Computed values

RPBE run on C1 (CaF2-type) CoSi2 with Al substituted on Si sites at the Σ11 (113)[1-10] symmetric tilt grain boundary, 0.94 nm² per solute atom (remark: not checked against measurements) finished: segregation energy from a substitutional site in bulk CoSi2 (negative if bound) (most stable site) = -0.55 eV
DFT-PBEsol run on Si substituting for Co at the coincidence interface of Si-terminated CoSi2(111) with Ti(0001), one antisite atom per 0.86 nm², matched at 7:12 surface cells, rotated by 10.9°, Ti strained by -2.2% and -2.2% (remark: not checked against measurements; an idealized interface, with no sites tried inside the Ti; the partner has distorted; the interface was relaxed in a higher electronic state) finished: segregation energy from a substitutional site in bulk CoSi2 (negative if bound) (most stable site) = -0.40 eV
DFT (r2SCAN) run on Al substituting for Co at the coincidence interface of Si-terminated CoSi2(111) with β-Si3N4(0001), substituting on the most open Co site, one solute atom per 0.49 nm², matched at 4:1 surface cells, rotated by 0°, Si3N4 strained by -1.2% and -1.2% (remark: not checked against measurements; an idealized interface, with no sites tried inside the Si3N4) finished: segregation energy from a substitutional site in bulk CoSi2 (negative if bound) = -1.18 eV
DFT (r2SCAN) run on C substituting for Si at the coincidence interface of Si-terminated CoSi2(111) with N-terminated WC-type TaN(0001), substituting on the most compressed Si site, one solute atom per 0.86 nm², matched at 7:12 surface cells, rotated by 10.9°, TaN strained by -2.2% and -2.2% (remark: not checked against measurements; an idealized interface, with no sites tried inside the TaN; a lower structure may exist; the clean interface may be only metastable; the solute relaxes over 1 Å off that site) finished: segregation energy from a substitutional site in bulk CoSi2 (negative if bound) = -1.03 eV
DFT (r2SCAN) run on Sb substituting for Si at the coincidence interface of Si-terminated CoSi2(111) with Si-terminated 3C-SiC(111), substituting on the most compressed Si site, one solute atom per 1.10 nm², matched at 9:13 surface cells, rotated by 13.9°, SiC strained by 1.5% and 1.5% (remark: not checked against measurements; an idealized interface, with no sites tried inside the SiC) finished: segregation energy from a substitutional site in bulk CoSi2 (negative if bound) = 0.45 eV
RPBE+D4 run on B substituting for Si at the coincidence interface of Si-terminated CoSi2(111) with two sheets of graphene, one solute atom per 1.10 nm², matched at 3:7 surface cells, rotated by 10.9°, graphene strained by 0.1% and 0.1% (remark: not checked against measurements; an idealized interface, with no sites tried inside the graphene) finished: segregation energy from a substitutional site in bulk CoSi2 (negative if bound) (most stable site) = -0.50 eV